First-principles data

At the PBEsol on HSE06 geometries level, the point defect Pt_Zr in monoclinic ZrO2 (charge -3, spin 1/2, about C1 symmetry, nucleus: O with 2 Zr at 1.98 to 2.09 Å and 1 Pt at 2.02 Å, 2.02 Å from the atom with the most spin) (remark: this charge is never the stable one) shows an isotropic ¹⁷O HFCC of -21.2 MHz, an anisotropic part b of the ¹⁷O hyperfine interaction (A∥ = a_iso + 2b) of -3.18 MHz, a ¹⁷O nuclear quadrupole coupling e²Qq/h of -3.85 MHz and a ∫(ρ↑ − ρ↓) dV over the atom's Voronoi cell of 0.023 electrons.
According to DD-PBE0 on HSE06 geometries, Pb on Hf's site in monoclinic HfO2 (P21/c) (charge +1, spin 1/2, about C1 symmetry, nucleus: O with 2 Hf at 2.05 to 2.16 Å and 1 Pb at 2.10 Å, 2.85 Å from the atom with the most spin) has an isotropic ¹⁷O HFCC of -2.98 MHz, an anisotropic part b of the ¹⁷O hyperfine interaction (A∥ = a_iso + 2b) of -4.57 MHz, a ¹⁷O nuclear quadrupole coupling e²Qq/h of -4.86 MHz and a ∫(ρ↑ − ρ↓) dV over the atom's Voronoi cell of 0.023 electrons.